According to r²SCAN, Zn on Ga's site at the perfect screw dislocation in GaAs (space group F-43m) (Burgers vector 1/2⟨110⟩, line along ⟨110⟩, core structure: glide set, reconstructed with a double period, one defect per 16.0 Å of line) has a dNN(Zn) at the dislocation core, q = -1 of 2.45 Å, a Löwdin atomic charge of Zn at the dislocation core (defect charge state -1) of 1.24 e, a lowest-energy site to core center distance (q = -1) of 2.8 Å and an excess Voronoi volume, in the undecorated dislocation core, of the lowest-energy site for defect charge -1 of 5.7 %.